Compound, Space group, Case, Functional, Remark, Result
bare AlN (10-10) substrate, -, "N atom (in H3N2; bonded to H and N, and to Al of the surface) of the adsorbed product of the step N2H4 → NHNH2* + H* (N2H4 dissociates at a bond to H), surface coverage 1.08 nm⁻²", r2SCAN on r2SCAN+rVV10 geometries, the product may have lower forms, "N Bader charge (ground state) -1.08 e; Bader charge on core-ionised N, counting the hole's positive charge -0.94 e; adsorbate's uptake of Bader electrons in response to core ionisation (overstates the charge transfer) 0.20"
amorphous InGaZnO4 with 6.9 OH per nm², -, "N atom (in C12H33HfN4; bonded to H, 2 C and Hf) of reacted Hf(NEtMe)4 (turned into C12H33HfN4 (with H from the slab, on Ga and O)), coverage 0.43 per nm²", r2SCAN on r2SCAN+rVV10 geometries, "one small patch, and a learned potential made the glass; the surface is metastable, as it has a lower form; other products may be lower", "N Bader charge (ground state) -1.17 e; Bader charge on core-ionised N, counting the hole's positive charge -1.20 e; adsorbate's uptake of Bader electrons in response to core ionisation (overstates the charge transfer) 0.12"
"amino-functionalized (001) facet of monoclinic-phase HfO2, carrying 3.8 NH2 bridges and 3.8 OH bridges per nm²", -, "surface N atom (bonded to 2 H, O and Hf; donating an H bond to O; 0.1 Å above the adsorbate-free surface's top heavy atom) beside reacted XeF2 (split into Xe (with no bond to the surface) and 2 × F (on Hf)), surface coverage 0.95 nm⁻²", r2SCAN on r2SCAN+rVV10 geometries, "the surface is metastable, as it has a lower form; other products may be lower; less sure, as electrons probably drifted into a level that the hole pulls down", "Bader charge on core-ionised N, counting the hole's positive charge -0.91 e"
bare β-Si3N4(0001), -, "surface N atom (bonded to 2 Si, and to Si of the adsorbate; 0.1 Å below the adsorbate-free surface's top heavy atom) beside reacted SiMe2(NMe2)2 (split into C6H17N2Si (on N and Si) and H (on N)), coverage 0.67 per nm²", r2SCAN on r2SCAN+rVV10 geometries, "the surface is metastable, as it has a lower form; other products may be lower", "N Bader charge (ground state) -2.25 e; Bader charge on core-ionised N, counting the hole's positive charge -1.69 e"
pristine (010) facet of Pnma NiSi (smallest lattice constant b), -, "N atom (bonded to 2 C and Ta, and to Si of the surface) of intact adsorbed Ta(NMe2)5, surface coverage 0.44 nm⁻²", r2SCAN on r2SCAN+rVV10 geometries, "the thin slab distorts; the surface is metastable, as it has a lower form; at best metastable, as a reacted form is lower", "N Bader charge (ground state) -1.42 e; Bader charge on core-ionised N, counting the hole's positive charge -1.28 e; adsorbate's uptake of Bader electrons in response to core ionisation (overstates the charge transfer) 0.49"
hydroxyl-covered wurtzite-type ZnO(0001) bearing 5.6 bridge-bonded OH groups per square nanometer, -, "N atom (in C3H10NOSn; bonded to 2 C and Sn, and to Zn of the surface) of the adsorbed product of the step O-SnMe(NMe2)2* + H2O → O-SnMe(NMe2)(OH)* + HNMe2 (earlier: SnMe(NMe2)3 binds at O-H and loses NMe2 as HNMe2), surface coverage 0.92 nm⁻²", r2SCAN on r2SCAN+rVV10 geometries, the slab has an unscreened polarization field; the product may have lower forms, "N Bader charge (ground state) -1.23 e; Bader charge on core-ionised N, counting the hole's positive charge -1.19 e; adsorbate's uptake of Bader electrons in response to core ionisation (overstates the charge transfer) 0.30"
wurtzite GaN, P63mc, "In on Ga's site next to Sn on Ga's site, charge +1, atom: N with 2 Ga at 1.94 to 1.95 Å, 1 Sn at 2.04 Å and 1 In at 2.13 Å, 2.0 Å from the defect", r²SCAN, -, net Bader charge on N in the ground state -1.59 e; N Bader charge variation ΔQ with respect to the perfect lattice 0.02 e
bare GaAs (110) substrate, -, "N atom (bonded to 2 C, and to Ga of the surface) of intact adsorbed Sn(NMe2)4, surface coverage 0.74 nm⁻²", r2SCAN on r2SCAN+rVV10 geometries, "partly dissociated, with a bond stretched by over 18%", "N Bader charge (ground state) -1.22 e; Bader charge on core-ionised N, counting the hole's positive charge -1.19 e; adsorbate's uptake of Bader electrons in response to core ionisation (overstates the charge transfer) 0.38"
h-BN, P63/mmc, "N on B's site next to N on B's site, at the measured lattice, charge 0", r²SCAN, -, "N Bader charge (one atom, 0.9 Å from the defect center) -0.75 e; N Bader charge (mean of 2 atoms, 1.2 Å from defect centre) -0.01 e; N Bader charge (mean of 2 atoms, 1.9 Å from defect centre) -1.48 e; B Bader charge (mean of 2 atoms, 2.2 Å from defect centre) 2.21 e; N Bader charge (mean of 2 atoms, 2.6 Å from defect centre) -1.47 e; N Bader charge (one atom, 3.1 Å from the defect center) -2.22 e"
cubic trinickel aluminide, Pm-3m, "nitrogen trapped by the aluminum vacancy, N coordinated to 5 Ni, one Ni atom shifted from its own site onto the Al sublattice", r²SCAN, "run without spin, though r2SCAN would give the crystal moments", Bader charge on N -0.99 e; nitrogen atomic volume V from Bader partitioning 8.3 Å3
amorphous HfO2 sandwiched between TiN(001) electrodes, -, N atom (bonded to 6 Ti at 2.05 to 2.20 Å; bonded to the added Ti; in the electrode's outer plane) at Ti on Hf's site (2.1 Å into the amorphous HfO2 from the electrode's outer plane) in a stack, r²SCAN, "one small model of the interface; the stack has a lower, rebuilt form", N Bader charge (ground state) -1.85 e
bare Mo(110), -, "N atom (bonded to 2 C and Hf) of intact adsorbed Hf(NEt2)4, coverage 0.65 per nm²", r2SCAN on r2SCAN+rVV10 geometries, -, N Bader charge (ground state) -1.27 e
Ti2AlC, P63/mmc, "N trapped at a vacancy of C, N next to 6 Ti", r²SCAN, -, Bader charge on N -1.85 e; nitrogen atomic volume V from Bader partitioning 11.4 Å3
bare Ge(100) p(2×2) surface with tilted dimers, -, "N atom (bonded to 2 H and N) of intact adsorbed N2H4, surface coverage 0.78 nm⁻²", r2SCAN on r2SCAN+rVV10 geometries, -, N Bader charge (ground state) -0.73 e
Cu(111) (clean surface), -, "N atom (in CH3N; bonded to C, and to 3 Cu of the surface) of the adsorbed product of the step NMe2* → NMe* + CH3* (earlier: NMe2 is adsorbed alone), surface coverage 1.14 nm⁻²", r2SCAN on r2SCAN+rVV10 geometries, the product may have lower forms, "N Bader charge (ground state) -1.11 e; Bader charge on core-ionised N, counting the hole's positive charge -1.15 e; adsorbate's uptake of Bader electrons in response to core ionisation (overstates the charge transfer) 0.91"
"p(2×1)-O/W(110) (0.5 ML, threefold hollow)", -, "N atom (in C6H18N3Ti; bonded to 2 C and Ti; one of 2 alike) of the adsorbed product of the step Ti(NMe2)4 → Ti(NMe2)3* + NMe2*, surface coverage 0.88 nm⁻²", r2SCAN on r2SCAN+rVV10 geometries, the product may have lower forms, "N Bader charge (ground state) -1.23 e; Bader charge on core-ionised N, counting the hole's positive charge -1.18 e; adsorbate's uptake of Bader electrons in response to core ionisation (overstates the charge transfer) 0.61"
baddeleyite (zirconia), -, "magnesium–nitrogen defect pair (MgZr–NO), charge +3, on the O site with 3 Zr at 2.05 to 2.16 Å, atom: N with 2 O at 1.28 Å and 2 Zr at 2.84 to 2.91 Å, part of the defect", r²SCAN, -, net Bader charge on N in the ground state 0.55 e
CoSi2, Fm-3m, "cleavage through a sheet of N on Si sites in the (111) plane, fluorite-type structure, 2.05 N per nm² or 1 per 4 primitive cells of the plane, neutral cell, cut between atomic planes 1.53 Å apart, with Si outermost on both sides, with N in the crystal before cleaving", r²SCAN, r2SCAN probably overstates the clean faces' magnetism, Bader charge on N -1.09 e; nearest N–Co separation 1.823 Å; dilation normal to the plane of the sheet -0.07 Å
"bare, distorted (100) surface of cubic TaN", -, "surface N atom (bonded to 5 Ta, and to Mg of the adsorbate; 0.5 Å below the adsorbate-free surface's top heavy atom) beside intact adsorbed MgCp2, surface coverage 0.65 nm⁻²", r2SCAN on r2SCAN+rVV10 geometries, "the thin slab distorts; the surface is metastable, as it has a lower form; partly dissociated, with a bond stretched by over 18%", "N Bader charge (ground state) -1.87 e; Bader charge on core-ionised N, counting the hole's positive charge -1.53 e"
sinoite (disilicon dinitride oxide), -, "aluminum–carbon defect pair (AlSi–CN), net charge 0 e", r²SCAN, -, "Bader charge of one N atom 2.2 Å from the defect center (lower value of the 2 types at that distance) -2.31 e; Bader charge of one N atom 2.2 Å from the defect center (higher value of the 2 types at that distance) -2.22 e; O Bader charge (one atom, 2.2 Å from the defect center) -1.62 e; Si Bader charge (one atom, 2.4 Å from the defect center) 3.07 e; Si Bader charge (one atom, 2.5 Å from the defect center) 3.07 e; N Bader charge (one atom, 3.0 Å from the defect center) -2.30 e"